Computed values

compound	symmetry	case	theory	remark	E$_{vac}$ − E$_{F}$ [eV]
CoCrP2	P21/m	(001) surface, 11.6 Å film	HSE03	doubtful: the cells may be in different spin or electronic states, so their differences needn't come from the stated change	5.45
Pt$_{2}$SnBi	-	slab cut parallel to the (001) plane, film thickness ca. 15 Å, Miller–Bravais indices {10-10} in the underlying hexagonal lattice	DFT (PBEsol)	-	4.22
Fe2CoPt3	P2/m	(110) surface, 9.2 Å film	DFT (PBEsol)	-	4.98
tetragonal HfVGe (1 0 0) surface	P4/nmm	film 14.6 angstroms in thickness	rev-vdW-DF2	-	4.29